We ran HSE06 on the (010) face of Hg$_3$SSe$_2$ (space group Cc, No. 9) (t$_{film}$ = 19.3 Å) and found that its computed E$_g$ (direct) is 0.639 eV. We ran HISS on a film, in (110) orientation, of ordered Mg$_{0.5}$Zn$_{0.5}$Te (approximately 11 Å thick, with S on the outermost Te sites) and found that its computed E$_g$ (direct) is 2.778 eV. When the (100) face of ordered Hg$_{0.4}$Zn$_{0.6}$S (space group Imm2, No. 44) (t$_{film}$ = 5.9 Å) is calculated with HSE06, the computed E$_g$ (direct) is 2.638 eV. When the (010) face of CuHgInTe$_3$ (space group Cm, No. 8) (t$_{film}$ = 6.7 Å) is calculated with r2SCAN, the computed E$_g$ (direct) is 0.943 eV. We ran HSE06 on the (11-20) surface of Rb2LiAlF6 (space group P-3m1) (8.8 Å film) and found that its computed E$_g$ (direct) is 7.286 eV. When the (100) face of RbCaSb (space group P4/nmm, No. 129) (t$_{film}$ = 13.3 Å) is calculated with PBEsol, the computed E$_g$ (direct) is 1.108 eV. When the (10$\bar{1}$0) face of ordered Cs$_{0.5}$K$_{0.5}$NaTe (space group P$\bar{3}$m1, No. 164) (t$_{film}$ = 4.6 Å) is calculated with PBEsol, the computed E$_g$ (direct) is 0.994 eV. We ran HSE06 on the (010) face of Ag$_2$SiSeTe$_2$ (space group Cmc2$_1$, No. 36) (t$_{film}$ = 3.7 Å) and found that its computed E$_g$ (direct) is 2.506 eV.